TiCo<sub>5</sub>S<sub>6</sub> (space group #162) / PET-OMat-S (machine-learned potential) (remark: doubtful: the cell and its end members may not have kept one structure) / mixing energy relative to TiS and CoS in the P63/mmc structure: 25.14 meV/atom
TiCoS<sub>2</sub> (space group #162) / PBEsol+SOC (remark: doubtful: it includes the strain energy of another functional's geometry) / mixing energy relative to TiS and CoS in the P63/mmc structure: 137.6 meV/atom